Within r2SCAN+rVV10, Au2 Ta1 (#63) is found to have an energy of formation of -0.06 eV per atom.
Ca1 N2 O1 W1 (#33) was studied in rev-vdW-DF2, where its net moment equals 0.00 μB per atom.
Mg4ZrN4 (Cmcm) was studied in HSE06 hybrid DFT, where its energy of formation equals -0.98 eV per atom.
a Mn1 S1(10-10) slab (#194) was studied in r2SCAN meta-GGA, where its surface energy equals 0.71 J/m².
Ca2(O2)Cl2 (C2/m) was studied in r2SCAN+rVV10, where its density equals 2.64 g/cm³, its energy above competing phases equals 41 meV/atom and its cohesive energy equals 4.62 eV/atom.
Within r2SCAN meta-GGA, an Ac1 Pb3(010) slab (#63) is found to have a surface energy of 0.52 J/m².
KTlIn2TeSe3 (P21) (temperature: 600, bands: hse06, carriers: electrons, doping: 19) was studied in strained cells' levels (r2SCAN, without spin-orbit coupling), where its electrons' deformation potential equals 1.7 eV.
CaGe3Te4 (R3m) was studied in r2SCAN+rVV10, where its energy of formation equals -0.48 eV per atom.